[r²SCAN with HSE06 band edges] NbAl3 on ZnO(000-1) (remark: this method failed its lab check): Schottky barrier Φ_n = -0.04 eV, Schottky barrier Φ_p = 2.53 eV
[r²SCAN with HSE06 band edges] O-terminated diamond(111) contacted by Pt2Sn3 (remark: this method failed its lab check): Schottky barrier Φ_n = 4.14 eV, Schottky barrier Φ_p = 1.16 eV
[r²SCAN+rVV10 with HSE06 band edges] rutile-structured TiO2(101) with a Mg(0001) overlayer: Schottky barrier Φ_n = 0.30 eV
[r²SCAN with HSE06 band edges] 4H-SiC(0001) contacted by IrSn2 (remark: this method failed its lab check): Schottky barrier Φ_n = 1.50 eV, Schottky barrier Φ_p = 1.64 eV
[r²SCAN with HSE06 band edges] YGa6 on SiGe(001) (remark: this method failed its lab check): Schottky barrier Φ_n = 0.35 eV, Schottky barrier Φ_p = 0.68 eV
[r²SCAN+rVV10 with HSE06 band edges] Cu(111) on Ca-ended CaSnO3(010) (orthorhombic perovskite structure): Schottky barrier Φ_n = 0.75 eV
[r²SCAN with HSE06 band edges] La5Si3 on Si(111), with segregated P (remark: this method failed its lab check): Schottky barrier Φ_n = 0.39 eV, Schottky barrier Φ_p = 0.73 eV
[r²SCAN+rVV10 with HSE06 band edges] P63/mmc NiSb(0001) on C2/c ZrMo2O8(20-1) (remark: this method failed a lab check: a barrier's change between two metals on one substrate): Schottky barrier Φ_n = 0.73 eV, Schottky barrier Φ_p = 3.60 eV
[r²SCAN+rVV10 with HSE06 band edges] Pnma IrSi(101) on Pnma SnS(100) (remark: this method failed a lab check: a barrier's change between two metals on one substrate): Schottky barrier Φ_n = 0.67 eV, Schottky barrier Φ_p = 0.56 eV
[r²SCAN with HSE06 band edges] Pt7Cu on AlN(0001) (remark: this method failed its lab check): Schottky barrier Φ_n = 3.48 eV, Schottky barrier Φ_p = 2.13 eV
[r²SCAN+rVV10 with HSE06 band edges] pyrite-type PdAs2(110) contact to orthorhombic LaLuO3(001) (remark: this method failed a lab check: a barrier's change between two metals on one substrate): Schottky barrier Φ_n = 4.35 eV, Schottky barrier Φ_p = 2.21 eV
[r²SCAN+rVV10 with HSE06 band edges] LaPO4(001) with a Ga(010) overlayer: Schottky barrier Φ_n = 3.18 eV